Relaxed structures from a DFT study of Cu on Ga's site at the Ga core of the perfect 60° dislocation in GaAs (F-43m)

They can include metastable forms and reference structures, such as a clean host or a free molecule. Learned potentials proposed many of the starting structures, and made any amorphous part.

The defect in the dipole's cell (As288CuGa287, charge +2), relaxed in r2SCAN:
576
Lattice="18.9511 -19.7375 -0.8986 22.6495 19.7375 0.508 0 0 16.0337" pbc="T T T"
As 24.9 -0.428 -0.216
As 23.033 -3.703 0.005
Ga 18.347 -2.874 -0.012
Ga 25.347 -2.873 0.014
Ga 23.192 -6.17 0.136
As 16.102 -3.743 0.079
As 20.623 -16.862 0.216
Ga 23.008 -16.026 0.208
As 23.179 -13.561 0.237
As 25.6 -10.284 0.228
Ga 20.931 -9.45 0.221
As 20.882 -6.986 0.158
As 27.947 -6.947 0.199
Ga 16.277 -6.183 0.22
As 30.295 -3.512 0.169
Ga 16.091 -16.026 0.284
As 16.264 -13.573 0.337
Ga 25.546 -12.773 0.25
Ga 18.572 -12.737 0.27
As 18.624 -10.279 0.269
Ga 27.947 -9.461 0.267
Ga 30.287 -6.049 0.263
Ga 14.079 -9.463 0.388
As 14.017 -7.042 0.389
Ga 11.642 -3.005 0.411
As 11.133 -0.632 0.381
As 11.795 -10.263 0.517
Ga 32.761 -2.809 0.48
Ga 9.475 -6.359 0.623
As 7.161 -7.04 0.728
As 40.385 -0.438 0.677
As 9.468 -3.978 0.75
As 33.197 -0.359 0.755
Ga 35.813 0.505 0.765
Ga 5.162 -2.852 0.88
As 36.407 2.905 0.872
Ga 32.188 4.046 1.009
Ga 34.461 7.072 0.967
As 5.694 -0.437 1.075
Ga 8.121 0.336 1.069
Ga 1.166 0.442 1.053
As 8.813 2.744 1.138
As 29.971 3.152 1.128
As 32.144 6.421 1.06
As 11.312 5.995 1.248
Ga 27.576 7.073 1.245
Ga 29.817 10.291 1.167
Ga 11.354 3.447 1.264
As 25.327 6.182 1.35
Ga 13.651 6.912 1.324
As 13.656 9.431 1.272
As 27.528 9.495 1.261
Ga 15.998 10.262 1.347
Ga 25.327 13.59 1.342
Ga 25.48 3.735 1.405
As 18.41 6.147 1.405
Ga 20.716 6.977 1.401
As 20.67 9.44 1.375
Ga 22.973 10.278 1.35
As 23.025 12.737 1.382
As 16.056 12.752 1.354
Ga 18.414 13.55 1.397
As 25.496 16.043 1.425
As 14.451 -0.535 1.543
Ga 30.708 0.871 1.538
As 16.261 2.832 1.46
As 23.24 2.854 1.503
Ga 18.566 3.681 1.49
As 18.6 16.018 1.463
Ga 20.972 16.858 1.469
As 21.399 -0.438 1.745
Ga 16.688 0.387 1.663
Ga 23.668 0.415 1.733
As 28.557 -0.33 1.752
As 19.529 -3.71 2.015
Ga 21.812 -2.881 1.978
As 26.631 -3.647 2.06
Ga 14.934 -2.918 2.064
Ga 28.986 -2.784 2.123
Ga 19.514 -16.022 2.225
Ga 22.034 -12.732 2.241
As 22.094 -10.265 2.228
Ga 24.427 -9.452 2.222
As 17.426 -7.006 2.225
As 24.399 -6.972 2.156
Ga 19.709 -6.167 2.153
Ga 26.731 -6.136 2.182
As 17.171 -16.885 2.268
As 19.701 -13.563 2.266
As 29.116 -10.331 2.29
Ga 17.487 -9.455 2.278
As 31.473 -6.908 2.304
Ga 15.172 -12.723 2.355
As 15.2 -10.286 2.38
Ga 12.874 -6.253 2.41
As 12.746 -3.841 2.397
Ga 10.643 -9.508 2.545
Ga 33.844 -6.124 2.451
As 33.974 -3.634 2.496
As 10.615 -7.111 2.602
Ga 36.406 -2.871 2.561
As 36.893 -0.433 2.714
Ga 39.297 0.422 2.681
Cu 32.778 0.781 2.747
Ga 6.071 -6.2 2.756
Ga 8.457 -3.085 2.795
As 6.154 -3.77 2.861
Ga 35.376 3.801 2.899
As 2.247 -0.414 3.049
As 33.084 3.076 3
As 35.527 6.224 2.961
As 9.042 -0.72 3.097
Ga 4.63 0.439 3.076
As 5.19 2.864 3.108
Ga 7.643 3.62 3.136
Ga 31.003 7.131 3.1
Ga 28.811 3.863 3.181
As 7.753 6.108 3.16
As 28.74 6.284 3.219
Ga 10.136 6.881 3.232
As 30.966 9.531 3.152
As 12.669 2.705 3.307
As 24.116 9.452 3.346
Ga 12.487 10.303 3.255
Ga 26.396 10.307 3.278
As 26.424 12.743 3.33
Ga 13.149 0.239 3.426
As 26.636 2.899 3.409
Ga 14.992 3.632 3.42
As 14.88 6.115 3.352
As 21.891 6.155 3.409
Ga 17.208 6.959 3.395
Ga 24.171 7.001 3.357
As 17.179 9.437 3.359
Ga 19.506 10.259 3.378
As 19.565 12.727 3.399
Ga 21.893 13.562 3.394
Ga 24.418 16.889 3.442
As 19.782 2.854 3.517
Ga 22.06 3.698 3.487
As 22.083 16.023 3.463
As 17.915 -0.442 3.713
As 24.93 -0.424 3.747
Ga 20.184 0.407 3.705
Ga 27.189 0.497 3.674
As 23.033 -3.702 4.012
Ga 18.346 -2.875 3.996
Ga 25.345 -2.87 4.015
Ga 23.193 -6.169 4.143
As 16.101 -3.744 4.087
As 20.625 -16.862 4.221
Ga 23.009 -16.025 4.214
As 23.182 -13.559 4.244
As 25.606 -10.279 4.236
Ga 20.932 -9.449 4.229
As 20.883 -6.986 4.166
As 27.962 -6.931 4.21
Ga 16.275 -6.186 4.228
As 30.353 -3.462 4.194
Ga 16.088 -16.036 4.279
As 16.268 -13.58 4.343
Ga 25.549 -12.769 4.258
Ga 18.574 -12.739 4.277
As 18.625 -10.281 4.277
Ga 27.953 -9.449 4.275
Ga 30.303 -6.009 4.278
Ga 14.073 -9.468 4.398
As 14.015 -7.046 4.398
Ga 11.641 -3.004 4.42
As 11.133 -0.631 4.392
As 11.787 -10.27 4.53
Ga 32.878 -2.706 4.51
Ga 9.474 -6.358 4.632
As 7.16 -7.039 4.738
As 40.388 -0.435 4.673
As 33.4 -0.283 4.706
Ga 35.818 0.436 4.733
As 9.467 -3.977 4.76
Ga 5.161 -2.851 4.888
As 36.426 2.859 4.854
Ga 32.143 4.002 5.03
Ga 34.443 7.064 4.983
As 5.693 -0.436 5.082
Ga 8.121 0.337 5.078
Ga 1.166 0.441 5.055
As 8.814 2.745 5.146
As 32.129 6.386 5.091
As 29.924 3.108 5.182
Ga 27.578 7.068 5.237
Ga 29.815 10.292 5.177
Ga 11.356 3.448 5.273
As 11.313 5.995 5.257
Ga 13.652 6.913 5.332
As 13.657 9.433 5.281
As 27.527 9.491 5.262
Ga 25.326 13.591 5.349
Ga 25.474 3.731 5.41
As 18.41 6.147 5.412
As 25.328 6.179 5.354
Ga 20.716 6.977 5.407
As 20.67 9.44 5.382
Ga 15.999 10.265 5.353
Ga 22.973 10.278 5.356
As 23.024 12.737 5.389
As 16.057 12.755 5.359
Ga 18.413 13.556 5.403
As 25.494 16.044 5.432
As 16.261 2.832 5.467
As 23.234 2.853 5.503
Ga 18.566 3.681 5.495
As 18.596 16.024 5.462
Ga 20.97 16.861 5.473
As 14.451 -0.536 5.552
As 21.406 -0.437 5.739
Ga 16.687 0.386 5.67
Ga 23.679 0.415 5.707
As 28.319 -0.365 5.77
As 19.528 -3.71 6.022
Ga 21.811 -2.881 5.983
As 26.616 -3.664 6.064
Ga 14.934 -2.919 6.073
Ga 28.963 -2.786 6.115
Ga 30.308 0.901 6.114
Ga 19.516 -16.023 6.231
Ga 22.035 -12.734 6.249
As 22.093 -10.268 6.236
Ga 24.425 -9.456 6.229
As 17.426 -7.006 6.233
As 24.394 -6.979 6.164
Ga 19.708 -6.167 6.161
Ga 26.723 -6.144 6.188
As 17.177 -16.885 6.27
As 19.703 -13.564 6.274
As 29.117 -10.328 6.298
Ga 17.488 -9.454 6.285
As 31.478 -6.904 6.312
Ga 15.179 -12.722 6.359
As 15.202 -10.287 6.387
Ga 12.873 -6.254 6.419
As 12.745 -3.841 6.405
Ga 33.851 -6.132 6.463
As 34.008 -3.649 6.511
Ga 10.639 -9.508 6.555
As 10.613 -7.11 6.611
Ga 36.43 -2.867 6.58
As 36.942 -0.432 6.703
Ga 39.319 0.419 6.689
Ga 6.07 -6.199 6.765
Ga 8.454 -3.084 6.804
Ga 32.61 0.722 6.808
As 6.151 -3.769 6.87
Ga 35.457 3.796 6.879
As 33.172 3.09 6.998
As 35.54 6.219 6.962
As 9.036 -0.718 7.107
As 2.245 -0.412 7.056
Ga 4.627 0.44 7.083
As 5.189 2.865 7.115
Ga 7.643 3.621 7.144
Ga 30.992 7.135 7.111
Ga 28.766 3.915 7.171
As 7.754 6.11 7.168
As 28.717 6.32 7.238
Ga 10.136 6.883 7.239
As 30.963 9.534 7.164
As 12.67 2.705 7.316
Ga 12.488 10.306 7.264
Ga 26.395 10.306 7.281
As 26.423 12.744 7.337
Ga 13.149 0.239 7.436
As 26.609 2.907 7.429
Ga 14.995 3.632 7.429
As 14.882 6.115 7.36
As 21.89 6.154 7.415
Ga 17.21 6.959 7.403
Ga 24.17 7.002 7.361
As 17.18 9.438 7.366
As 24.114 9.453 7.353
Ga 19.507 10.26 7.386
As 19.565 12.729 7.405
Ga 21.893 13.564 7.401
Ga 24.416 16.891 7.449
As 19.78 2.853 7.523
Ga 22.057 3.697 7.492
As 22.081 16.025 7.469
As 17.917 -0.443 7.717
Ga 20.186 0.407 7.705
Ga 27.063 0.487 7.706
As 24.841 -0.439 7.774
As 23.023 -3.71 8.019
Ga 18.344 -2.877 8.003
Ga 25.333 -2.877 8.02
As 16.1 -3.746 8.095
As 20.627 -16.861 8.229
Ga 23.01 -16.025 8.223
As 25.606 -10.279 8.244
Ga 20.931 -9.452 8.237
As 20.878 -6.99 8.174
As 27.961 -6.931 8.217
Ga 16.273 -6.188 8.236
Ga 23.188 -6.175 8.151
As 30.342 -3.45 8.195
Ga 16.111 -16.035 8.289
As 16.273 -13.579 8.35
As 23.183 -13.559 8.253
Ga 25.549 -12.769 8.266
Ga 18.577 -12.739 8.285
As 18.625 -10.282 8.285
Ga 27.954 -9.449 8.283
Ga 30.303 -6.006 8.282
Ga 14.072 -9.473 8.404
As 14.014 -7.049 8.406
Ga 11.641 -3.005 8.428
As 11.131 -0.632 8.397
As 11.787 -10.28 8.535
Ga 32.876 -2.752 8.507
Ga 9.473 -6.357 8.641
As 7.159 -7.037 8.747
As 40.4 -0.435 8.688
Ga 35.904 0.438 8.727
As 9.467 -3.977 8.768
As 33.509 -0.331 8.772
Ga 5.157 -2.849 8.897
As 36.453 2.866 8.864
Ga 32.14 3.977 9.027
Ga 34.445 7.052 8.983
As 5.685 -0.433 9.093
Ga 8.115 0.337 9.087
Ga 1.171 0.441 9.068
As 32.132 6.365 9.085
As 8.811 2.744 9.155
As 29.901 3.125 9.16
Ga 29.812 10.294 9.187
Ga 11.355 3.448 9.28
As 11.313 5.996 9.264
Ga 13.652 6.913 9.34
Ga 27.56 7.089 9.253
As 13.658 9.432 9.288
As 27.52 9.507 9.275
Ga 25.454 3.74 9.421
As 18.412 6.146 9.421
As 25.317 6.186 9.367
Ga 20.718 6.977 9.417
As 20.67 9.441 9.391
Ga 16.002 10.259 9.364
Ga 22.973 10.279 9.365
As 16.062 12.748 9.37
As 23.022 12.739 9.398
Ga 18.417 13.552 9.414
Ga 25.325 13.591 9.357
As 25.49 16.045 9.442
As 16.264 2.831 9.476
As 23.219 2.855 9.517
Ga 18.57 3.68 9.505
As 18.61 16.02 9.479
Ga 20.979 16.862 9.486
As 14.455 -0.535 9.559
Ga 16.694 0.386 9.679
Ga 23.632 0.415 9.734
As 21.374 -0.443 9.757
As 28.281 -0.369 9.765
As 19.523 -3.714 10.031
Ga 21.804 -2.885 9.992
As 26.608 -3.666 10.07
Ga 14.935 -2.919 10.081
Ga 28.952 -2.784 10.12
Ga 30.264 0.909 10.051
Ga 19.523 -16.023 10.242
As 22.092 -10.269 10.244
Ga 24.425 -9.458 10.238
As 17.423 -7.008 10.241
As 24.391 -6.982 10.172
Ga 19.705 -6.17 10.169
Ga 26.72 -6.148 10.195
As 17.187 -16.884 10.283
As 19.705 -13.564 10.283
Ga 22.036 -12.735 10.258
As 29.117 -10.329 10.306
Ga 17.486 -9.456 10.292
As 31.476 -6.905 10.317
Ga 15.179 -12.725 10.365
As 15.2 -10.289 10.395
Ga 12.873 -6.254 10.426
As 12.747 -3.842 10.413
Ga 33.85 -6.138 10.468
As 34.006 -3.651 10.522
Ga 10.641 -9.51 10.559
As 10.615 -7.112 10.618
Ga 36.436 -2.871 10.591
As 36.952 -0.437 10.727
Ga 39.328 0.42 10.706
Ga 6.069 -6.195 10.772
Ga 8.455 -3.083 10.812
Ga 32.555 0.729 10.789
As 6.152 -3.766 10.877
Ga 35.456 3.793 10.881
As 33.169 3.082 11.001
As 35.538 6.216 10.967
As 9.039 -0.718 11.113
As 2.237 -0.411 11.075
Ga 4.622 0.44 11.098
As 5.186 2.864 11.127
Ga 30.998 7.125 11.108
Ga 7.641 3.62 11.154
Ga 28.754 3.926 11.164
As 7.753 6.109 11.177
As 28.716 6.329 11.241
Ga 10.136 6.881 11.248
As 30.966 9.526 11.167
As 12.671 2.705 11.323
Ga 12.487 10.303 11.27
Ga 26.391 10.311 11.296
As 26.422 12.748 11.348
Ga 13.152 0.24 11.442
As 26.604 2.91 11.432
Ga 14.995 3.631 11.437
As 14.883 6.114 11.367
As 21.889 6.155 11.429
Ga 17.211 6.957 11.412
Ga 24.168 7.003 11.377
As 17.181 9.435 11.377
As 24.113 9.455 11.364
Ga 19.507 10.26 11.397
As 19.566 12.73 11.419
Ga 21.893 13.565 11.413
As 19.781 2.853 11.539
Ga 22.058 3.698 11.511
As 22.081 16.027 11.487
Ga 24.415 16.891 11.462
As 17.916 -0.442 11.735
Ga 20.185 0.408 11.73
Ga 27.045 0.491 11.709
As 24.829 -0.441 11.782
As 23.019 -3.712 12.028
Ga 18.345 -2.877 12.014
Ga 25.327 -2.879 12.028
As 16.101 -3.746 12.104
As 20.621 -16.861 12.245
Ga 23.007 -16.026 12.236
Ga 20.929 -9.453 12.245
As 20.877 -6.991 12.182
As 27.956 -6.936 12.224
Ga 16.274 -6.187 12.245
Ga 23.186 -6.177 12.159
As 30.331 -3.463 12.198
Ga 16.11 -16.033 12.297
As 23.18 -13.56 12.263
Ga 25.548 -12.771 12.276
Ga 18.576 -12.739 12.293
As 18.624 -10.282 12.293
As 25.604 -10.281 12.253
Ga 27.952 -9.454 12.291
Ga 30.298 -6.019 12.289
As 16.271 -13.578 12.358
Ga 14.073 -9.471 12.412
As 14.014 -7.048 12.414
Ga 11.642 -3.004 12.436
As 11.134 -0.631 12.405
As 11.787 -10.277 12.541
Ga 32.851 -2.771 12.514
Ga 9.475 -6.357 12.647
As 40.375 -0.432 12.719
As 33.471 -0.34 12.743
Ga 35.877 0.447 12.731
As 7.16 -7.035 12.751
As 9.468 -3.976 12.775
Ga 5.161 -2.85 12.906
As 36.45 2.867 12.869
Ga 32.148 3.977 13.032
Ga 34.446 7.056 12.988
As 5.692 -0.435 13.101
Ga 8.12 0.337 13.094
Ga 1.159 0.443 13.089
As 29.901 3.143 13.144
As 32.135 6.365 13.09
As 8.812 2.744 13.163
Ga 29.814 10.297 13.187
Ga 11.355 3.447 13.288
As 11.313 5.994 13.272
Ga 13.652 6.91 13.347
Ga 27.567 7.084 13.265
As 13.658 9.429 13.294
As 27.524 9.503 13.285
Ga 25.473 3.736 13.441
As 18.411 6.146 13.432
As 25.323 6.183 13.379
Ga 20.717 6.977 13.428
As 20.67 9.44 13.401
Ga 16.001 10.258 13.371
Ga 22.973 10.279 13.376
As 16.059 12.748 13.379
As 23.024 12.738 13.408
Ga 18.414 13.555 13.427
Ga 25.326 13.591 13.369
As 16.261 2.832 13.486
As 23.234 2.855 13.534
Ga 18.567 3.681 13.517
As 18.596 16.026 13.501
As 25.495 16.044 13.451
Ga 20.97 16.863 13.502
As 14.452 -0.535 13.568
Ga 16.689 0.387 13.69
As 21.399 -0.437 13.779
As 28.273 -0.384 13.753
Ga 23.667 0.418 13.764
As 19.528 -3.71 14.041
Ga 21.811 -2.881 14.005
Ga 30.235 0.919 13.999
As 26.602 -3.672 14.077
Ga 14.935 -2.918 14.089
Ga 28.944 -2.802 14.123
Ga 24.422 -9.46 14.246
As 24.388 -6.984 14.18
Ga 19.708 -6.167 14.179
Ga 26.717 -6.154 14.203
As 17.164 -16.882 14.302
Ga 19.511 -16.023 14.256
As 19.698 -13.564 14.293
Ga 22.032 -12.736 14.267
As 22.09 -10.27 14.253
As 29.115 -10.333 14.315
Ga 17.487 -9.455 14.301
As 17.426 -7.006 14.25
As 31.472 -6.917 14.323
Ga 15.177 -12.723 14.373
As 15.201 -10.287 14.403
Ga 12.875 -6.252 14.434
As 12.747 -3.84 14.421
Ga 33.844 -6.142 14.476
As 33.979 -3.654 14.536
Ga 10.644 -9.506 14.567
As 10.616 -7.109 14.625
Ga 36.403 -2.871 14.611
Ga 39.282 0.426 14.735
Ga 6.071 -6.199 14.781
Ga 8.457 -3.084 14.82
As 36.857 -0.423 14.769
Ga 32.525 0.731 14.752
As 6.154 -3.77 14.886
Ga 35.45 3.795 14.883
As 33.164 3.079 15.013
As 35.535 6.219 14.974
As 9.04 -0.719 15.121
As 2.247 -0.414 15.08
Ga 4.63 0.439 15.104
As 5.189 2.864 15.135
Ga 31.001 7.143 15.106
Ga 7.643 3.619 15.162
Ga 28.791 3.916 15.179
As 7.753 6.108 15.186
As 30.966 9.54 15.17
As 12.669 2.705 15.332
As 28.729 6.322 15.253
Ga 10.135 6.879 15.256
Ga 12.486 10.296 15.277
Ga 26.395 10.307 15.307
As 26.64 2.898 15.449
Ga 14.993 3.632 15.446
As 14.881 6.115 15.377
As 21.891 6.155 15.437
Ga 17.208 6.959 15.421
Ga 24.17 7.003 15.386
As 17.179 9.436 15.386
As 24.115 9.454 15.373
Ga 19.506 10.258 15.404
As 19.567 12.726 15.425
As 26.424 12.744 15.357
Ga 21.894 13.562 15.421
Ga 13.15 0.24 15.451
As 19.782 2.854 15.546
Ga 22.06 3.698 15.521
As 22.084 16.023 15.492
Ga 24.418 16.889 15.47
As 17.916 -0.441 15.741
Ga 20.184 0.409 15.738
Ga 27.147 0.485 15.763
